We ran r2SCAN+D3(BJ)-ATM on HfZr3Pt4Ga2Bi2 (C2) and found that its calculated band gap is 1.1 eV. When CaIr₄Si₂ (P4₂/mnm, no. 136) is calculated with WC, the calculated band gap is 0.0 eV.